Simulation summary

HSE06 hybrid DFT predicts that NaAg2SbO4 in P2/c has a calculated minimum direct band gap of 2.08 eV.